Simulation summary

Task: estimate the r²SCAN on r²SCAN+rVV10 geometries result for N in place of O at the 180° domain wall on (010) in polar orthorhombic (Pca21) HfO2 (with the tetragonal pattern kept and the polar layers in register, at +1% biaxial strain across the polar axis, charge -1, defect at (0.25, 0.75, 0.25) of the non-polar parent's cell, 3-fold O site, one defect per 53 Å² of wall, wall moving with oxygen staying in its cation tetrahedron) (remark: not checked against measurements; uncorrected for its images' field, which can attract the wall).
Answer: barrier for the wall to step through the defect (easier direction) 0.076 eV, barrier for the wall to step through the defect (harder direction) 0.084 eV, highest overall climb for the wall to pass the defect (easier direction) 0.433 eV and highest overall climb for the wall to pass the defect (harder direction) 0.433 eV

Task: estimate the PBEsol on r²SCAN+rVV10 geometries result for Si_Ga substitutional defect at the 180° DW on (11$\bar{2}$0) in wz-GaN (armchair IDB, q = +1, 1 defect per 114 Å² of wall, rigid planar wall motion) (remark: not checked against measurements; uncorrected for its images' field, which can attract the wall).
Answer: barrier for the wall to step through the defect (easier direction) 2.617 eV, barrier for the wall to step through the defect (harder direction) 2.617 eV, highest overall climb for the wall to pass the defect (easier direction) 2.617 eV and highest overall climb for the wall to pass the defect (harder direction) 2.617 eV